## Cs2CuMnI2Cl4 in #69
HSE results
total magnetic moment per atom: 0.4 μB/atom

## AgSnCrSe3(010) surface in #63, 7.2 Å film
r²SCAN results
total magnetic moment per atom: 0.5 μB/atom

## Sc2ZrCo3(110) surface in #123, 8.8 Å film
HSEsol results
total magnetic moment per atom: 0.3 μB/atom

## PaCl4, (001) film, about 8 Å thick, with F for the outermost Cl
GGA-PBEsol results
total magnetic moment per atom: 0.2 μB/atom

## Ni4Al(001) surface in #74, 11.9 Å film
r²SCAN results
total magnetic moment per atom: 0.3 μB/atom

## NbMnIrAl(110) surface in #216, 8.6 Å film
HISS results
total magnetic moment per atom: 0.5 μB/atom

## CoNi3Cu2(110) surface in #99, 5.2 Å film
r²SCAN+rVV10 results
total magnetic moment per atom: 0.7 μB/atom

## PrScPt2Ge2 in #12
SOGGA11 results
total magnetic moment per atom: 0.3 μB/atom

## FeCo3Ni2 in #2
HSE results
total magnetic moment per atom: 1.8 μB/atom

## PVS4 in #12, sheet, 1 layer
r²SCAN+D3(BJ) results
total magnetic moment per atom: 0.3 μB/atom

## Sr2RhCuO6, (100) film, about 10 Å thick, with S for the outermost O
HSE results
total magnetic moment per atom: 0.2 μB/atom

## SbVO4 in #14
HSE results
remark: not the ground state
total magnetic moment per atom: 0.3 μB/atom

## MnFe2C in #14
MVS results
total magnetic moment per atom: 1.7 μB/atom

## Ba2NiF6, (0001) film, about 9 Å thick (on the ordered crystal's own axes), with Ca for the outermost Ba
HISS results
total magnetic moment per atom: 0.2 μB/atom

## TaCo8 in #139
GGA-PBEsol results
total magnetic moment per atom: 1.1 μB/atom

## Co3Ag2Al in C2/m, (100) surface, 16.2 Å film
GGA-PBEsol results
remark: doubtful: the cells may differ in a second way, such as a distortion that only some of them made, so their differences needn't come from the stated change
total magnetic moment per atom: 0.8 μB/atom

## Mn2GeBr6 in C2/m, sheet, 2 layers
rMS-RPBEl results
total magnetic moment per atom: 1.1 μB/atom

## MgV4S8(001) surface in #216, 4.9 Å film
HISS results
total magnetic moment per atom: 0.5 μB/atom

## Sc3Fe2RuSi3 in Amm2
GGA-PBEsol results
total magnetic moment per atom: 0.1 μB/atom

## Ti2Co3Ga(10-10) surface in #164, 3.5 Å film
r²SCAN results
remark: doubtful
total magnetic moment per atom: 0.3 μB/atom

## Ag2CrO2, (10-10) film, about 10 Å thick, with Au for the outermost Ag
HSE results
total magnetic moment per atom: 0.5 μB/atom

## NaCl-type TmAs
GGA-PBEsol results
total magnetic moment per atom: 0.8 μB/atom

## TiCoNi6 in #123
r²SCAN results
total magnetic moment per atom: 0.5 μB/atom

## FeSb2O6 in P42/mnm
GGA-PBEsol results
total magnetic moment per atom: 0.5 μB/atom

## EuFe2P2(101) surface in #139, 3.5 Å film
HSEsol results
total magnetic moment per atom: 2.5 μB/atom

## CoNiCu4(010) surface in #8, 4.9 Å film
LDA results
total magnetic moment per atom: 0.3 μB/atom

## Cr4GeC2As in P-6m2
OFR2 results
total magnetic moment per atom: 0.5 μB/atom

## Cr2Cu2SbS6 in #12
HSE results
total magnetic moment per atom: 0.5 μB/atom

## CrGaSe3 in #11, sheet, 1 layer
rVV10 results
total magnetic moment per atom: 0.6 μB/atom

## EuAu2Ge2(100) surface in #139, 4.4 Å film
GGA-PBEsol results
total magnetic moment per atom: 1.4 μB/atom

## RuCoSi2 in #4
r²SCAN results
total magnetic moment per atom: 0.2 μB/atom

## PuOs2Si2(100) surface in #139, 4.1 Å film
r²SCAN results
remark: doubtful
total magnetic moment per atom: 0.7 μB/atom